When the transition state of the gas-phase protolysis Pt(MeCp)(CH3)3 + HI → Pt(MeCp)(CH3)2I + CH4 (singlet path, step 1 of 2) is calculated with ωB97X-D3(BJ), the magnitude of the imaginary frequency is 942 cm-1, the Pt-H distance (additional bond between the two reactants) is 1.85 Å, the Pt-H Mayer bond order (additional bond between the two reactants) is 0.20 and the total Hirshfeld charge on the first reactant's atoms is 0.43 e.
We ran ωB97X-D3(BJ) on the TS of the GeCl3 + HCl abstraction channel in the gas-phase reaction of H atoms with GeCl4 (via the spin-doublet route) and found that its magnitude of the imaginary frequency is 1060 cm-1, its total Hirshfeld charge on the first reactant's atoms is -0.04 e and its net spin population on the first reactant's atoms is 0.48.
We ran ωB97X-D3(BJ) on the transition state of the gas-phase reaction HfCpCl3 + C6H5OH → Hf(OC6H5)Cl3 + CpH (singlet path; second reactant: a molecular model of a phenolic hydroxyl; surface modeled: an oxidised carbon mask, or a resist) and found that its magnitude of the imaginary frequency is 1109 cm-1 and its total Hirshfeld charge on the first reactant's atoms is 0.01 e.
We ran ωB97X-D3(BJ) on the transition state of the gas-phase reaction Hf(N(CH3)2)4 + cyclo[NHSiH2NHSiH2] → Hf(NHSiH2NHSiH2N(CH3)2)(N(CH3)2)3 (singlet path, step 2 of 2; second reactant: a molecular model of a silazane ring of two Si; surface modeled: silicon nitride) and found that its magnitude of the imaginary frequency is 97 cm-1 and its total Hirshfeld charge on the first reactant's atoms is 0.16 e.
When the transition state for gas-phase addition of HCl to MoO2Br2 to form MoO(OH)Br2Cl (singlet pathway) is calculated with ωB97X-D3(BJ), the magnitude of the imaginary frequency is 915 cm-1 and the total Hirshfeld charge on the first reactant's atoms is 0.17 e.
We ran ωB97X-D3(BJ) on the first-order saddle point on the gas-phase ligand-exchange pathway from WF6 + SiH2I2 to WF5I + SiH2FI (singlet pathway) and found that its magnitude of the imaginary frequency is 125 cm-1 and its total Hirshfeld charge on the first reactant's atoms is -0.10 e.
We ran ωB97X-D3(BJ) on the transition state of the gas-phase protolysis CoCp(CO)2 + HCl → CoCl(CO)2 + CpH (triplet pathway) and found that its magnitude of the imaginary frequency is 68 cm-1, its total Hirshfeld charge on the first reactant's atoms is -0.04 e and its net spin population on the first reactant's atoms is 1.97.
When the transition state for gas-phase oxidative addition of Si2H6 to RhCl(PF3)2 to give Rh(SiH3)2Cl(PF3)2 (singlet pathway) is calculated with ωB97X-D3(BJ), the magnitude of the imaginary frequency is 160 cm-1, the Rh-H distance (additional bond between the two reactants) is 1.93 Å, the Rh-H Mayer bond order (additional bond between the two reactants) is 0.25 and the total Hirshfeld charge on the first reactant's atoms is -0.01 e.
We ran ωB97X-D3(BJ) on the transition state of the gas-phase ligand exchange WH2Cp2 + SiH2Cl2 → WHCp2Cl + SiH3Cl (singlet path) and found that its magnitude of the imaginary frequency is 256 cm-1, its W-Si distance (additional bond between the two reactants) is 3.53 Å, its W-Si Mayer bond order (additional bond between the two reactants) is 0.15 and its total Hirshfeld charge on the first reactant's atoms is 0.52 e.
We ran ωB97X-D3(BJ) on the transition state of the gas-phase reaction HfCpCl3 + Si(NH2)(OSiH3)3 → Hf(NH2)CpCl2 + SiCl(OSiH3)3 (singlet path; second reactant: a molecular model of an amino group on oxide; surface modeled: silicon oxynitride) (remark: another of the model's groups binds in the highest saddle, which may lie too low) and found that its magnitude of the imaginary frequency is 34 cm-1, its Hf-O distance (additional bond between the two reactants) is 2.31 Å, its Hf-O Mayer bond order (additional bond between the two reactants) is 0.32 and its total Hirshfeld charge on the first reactant's atoms is 0.03 e.
We ran ωB97X-D3(BJ) on the first-order saddle point on the gas-phase ligand-exchange pathway from AlF3 + SiH2I2 to AlF2I + SiH2FI (singlet pathway) and found that its magnitude of the imaginary frequency is 133 cm-1 and its total Hirshfeld charge on the first reactant's atoms is -0.16 e.
When the transition state of the gas-phase reaction Si(CH3)3(N(CH3)2) + Si(CH3)(OSiH3)3 → Si(CH3)4 + Si(OSiH3)3(N(CH3)2) (singlet path; second reactant: a molecular model of a methyl; surface modeled: a low-k organosilicate) is calculated with ωB97X-D3(BJ), the magnitude of the imaginary frequency is 232 cm-1 and the total Hirshfeld charge on the first reactant's atoms is 0.14 e.